Calculated properties

Task: estimate the r²SCAN on a learned potential's paths result for interstitial Se (Seᵢ) diffusion in Sc₂AsSe [P6₃/mmc] (path: the easiest that leads in all three directions).
Answer: migration barrier in all three directions 1.38 eV